Simulation summary

formula & symmetry & functional & energy of mixing from GaAs and AlAs in the P63mc structure [meV/atom] \\
\hline
monoclinic AlGa$_3$As$_4$ & Cm, #8 & DFT (LDA) & 2.091 \\